Relaxed structures from a DFT study of the etch step (*N)SiF3 + HF(g) + HF(g) → *NH + HF(g) + SiF4(g) (HF breaking the last Si-N back bond, with a second HF as the proton's relay; once the site has reacted with 2 HF) on amorphous Si3N4 with 4.3 NH2 and 4.3 NH per nm²

They can include metastable forms and reference structures, such as a clean host or a free molecule. Learned potentials proposed many of the starting structures, and made any amorphous part.

A slab (F5H30N45Si31), relaxed in r2SCAN+rVV10 with the first 39 atoms held:
111
Lattice="10.7284 0 0 0.5929 10.8538 0 0 0 27.5" pbc="T T F"
H 2.188 4.547 6
H 5.754 2.33 6.18
H 10.494 4.261 6.169
H 3.997 7.335 6.398
H 6.981 8.052 6.417
H 3.483 2.948 6.589
H 6.258 10.457 6.727
H 5.228 4.859 6.786
Si 1.007 4.577 6.898
H 1.956 8.568 7.009
H 10.335 1.802 7.178
N 3.734 6.919 7.282
Si 5.192 1.868 7.478
N 3.711 2.662 7.536
N 8.811 6.255 7.483
H 2.967 10.382 7.474
N 5.474 0.144 7.553
H 8.732 0.884 7.605
H 11.187 8.916 7.608
N 0.959 6.191 7.706
Si 7.428 7.49 7.714
N 8.138 0.096 7.828
Si 4.791 5.75 7.882
Si 2.231 7.385 7.867
N 10.335 8.554 8.019
N 1.193 3.546 8.275
Si 10.277 6.88 8.401
N 3.258 10.443 8.433
Si 10.619 2.415 8.501
N 6.178 6.616 8.522
Si 6.697 0.455 8.707
N 6.376 2.136 8.839
Si 2.889 3.427 8.774
Si 9.291 9.658 8.783
Si 8.696 4.95 8.914
N 7.897 8.588 8.904
N 9.094 3.269 8.985
N 3.942 4.813 9.137
N 2.371 7.853 9.543
Si 2.259 0.789 9.636
N 0.539 1.149 9.586
Si 3.484 9.263 9.636
Si 7.475 3.041 9.837
N 9.802 5.968 9.785
N 7.27 4.744 9.862
N 3.088 2.244 9.986
N 4.984 8.637 10.003
Si 6.654 8.914 10.043
Si 6.44 6.194 10.207
N 7.106 10.533 10.342
N 9.657 10.453 10.313
Si 3.915 5.095 10.825
Si 10.497 0.285 10.899
N 3.405 10.551 10.861
Si 1.951 7.084 11.09
N 7.089 7.566 11.061
N 2.278 5.372 11.249
N 5.028 6.273 11.236
Si 10.018 5.803 11.446
N 7.701 2.556 11.475
Si 8.423 10.359 11.526
Si 3.629 2.434 11.626
N 4.576 3.799 11.643
Si 4.7 7.918 11.59
N 0.983 9.784 11.744
N 11.1 7.113 11.751
N 10.49 4.178 11.872
N 3.044 7.965 12.142
N 4.743 1.259 12.213
N 10.229 1.414 12.166
Si 4.492 10.642 12.234
Si 9.327 2.877 12.308
Si 1.431 4.284 12.342
N 8.957 8.894 12.419
H 1.447 2.042 12.489
N 2.186 2.752 12.532
H 5.078 3.989 12.51
N 8.685 6.026 12.49
Si 7.922 7.531 12.526
Si 10.643 8.619 12.486
N 5.418 9.201 12.515
Si 6.434 1.811 12.56
N 7.381 0.431 12.894
Si 2.191 9.324 12.896
H 10.23 0.945 13.066
H 8.889 5.616 13.397
H 5.513 9.128 13.523
N 3.278 10.506 13.52
H 7.775 10.72 13.716
N 6.134 2.903 13.845
H 2.092 5.93 13.903
N 0.904 8.78 13.925
N 9.031 3.123 13.978
N 1.54 5.077 13.951
N 7.122 7.534 14.121
H 6.953 3.341 14.249
H 6.297 6.94 14.159
H 5.465 2.6 14.541
H 9.546 3.831 14.485
H 0.331 5.462 14.53
H 8.821 2.328 14.564
H 1.997 4.457 14.614
H 0.947 8.104 14.674
H 7.781 7.114 14.779
H 6.856 8.857 14.752
Si 2.474 0.423 14.989
F 10.13 5.741 14.963
F 1.11 1.217 15.08
F 6.62 9.777 15.107
F 3.622 1.469 15.266
F 3.048 10.274 16.201

A slab (F3H28N45Si31), relaxed in r2SCAN+rVV10 with the first 39 atoms held:
107
Lattice="10.7284 0 0 0.5929 10.8538 0 0 0 27.5" pbc="T T F"
H 2.188 4.547 6
H 5.754 2.33 6.18
H 10.494 4.261 6.169
H 3.997 7.335 6.398
H 6.981 8.052 6.417
H 3.483 2.948 6.589
H 6.258 10.457 6.727
H 5.228 4.859 6.786
Si 1.007 4.577 6.898
H 1.956 8.568 7.009
H 10.335 1.802 7.178
N 3.734 6.919 7.282
Si 5.192 1.868 7.478
N 3.711 2.662 7.536
N 8.811 6.255 7.483
H 2.967 10.382 7.474
N 5.474 0.144 7.553
H 8.732 0.884 7.605
H 11.187 8.916 7.608
N 0.959 6.191 7.706
Si 7.428 7.49 7.714
N 8.138 0.096 7.828
Si 4.791 5.75 7.882
Si 2.231 7.385 7.867
N 10.335 8.554 8.019
N 1.193 3.546 8.275
Si 10.277 6.88 8.401
N 3.258 10.443 8.433
Si 10.619 2.415 8.501
N 6.178 6.616 8.522
Si 6.697 0.455 8.707
N 6.376 2.136 8.839
Si 2.889 3.427 8.774
Si 9.291 9.658 8.783
Si 8.696 4.95 8.914
N 7.897 8.588 8.904
N 9.094 3.269 8.985
N 3.942 4.813 9.137
N 2.371 7.853 9.543
Si 2.263 0.789 9.637
N 0.541 1.149 9.588
Si 3.487 9.259 9.635
Si 7.471 3.044 9.831
N 9.794 5.979 9.783
N 7.272 4.745 9.867
N 3.093 2.244 9.986
N 4.988 8.63 9.986
Si 6.655 8.911 10.05
Si 6.443 6.199 10.206
N 9.664 10.443 10.316
N 7.112 10.533 10.344
Si 3.916 5.095 10.827
Si 10.502 0.284 10.899
N 3.41 10.552 10.863
Si 1.966 7.071 11.098
N 7.098 7.563 11.07
N 5.032 6.273 11.233
N 2.287 5.362 11.272
Si 10.03 5.79 11.437
N 7.699 2.556 11.473
Si 8.428 10.337 11.518
Si 3.638 2.441 11.623
N 4.608 3.793 11.621
Si 4.715 7.92 11.585
N 11.106 7.108 11.747
N 10.497 4.152 11.785
N 0.982 9.786 11.75
N 3.056 7.978 12.128
N 4.749 1.265 12.227
N 10.231 1.415 12.167
Si 4.494 10.647 12.238
Si 9.34 2.886 12.258
Si 1.416 4.275 12.382
N 8.96 8.886 12.438
H 1.495 2.033 12.547
N 2.218 2.757 12.549
H 5.072 4.01 12.499
N 8.729 6.034 12.517
Si 10.65 8.609 12.481
N 5.425 9.226 12.481
Si 6.438 1.81 12.55
Si 7.918 7.516 12.558
N 7.39 0.426 12.884
Si 2.203 9.32 12.883
H 10.183 0.937 13.061
H 8.671 5.386 13.293
H 5.709 9.025 13.436
N 3.272 10.513 13.523
H 7.882 10.726 13.722
N 6.175 2.878 13.862
N 9.073 3.259 13.933
N 0.916 8.774 13.925
N 1.311 4.899 13.993
H 1.119 5.886 14.097
N 7.032 7.58 14.051
H 6.943 3.412 14.243
H 9.92 3.649 14.343
H 6.564 6.73 14.338
H 8.741 2.507 14.524
H 5.454 2.655 14.531
H 2.06 4.625 14.614
H 1.017 8.088 14.659
H 7.55 7.948 14.837
Si 2.444 0.429 14.982
F 1.089 1.232 15.085
F 3.616 1.444 15.295
F 3.008 10.277 16.199
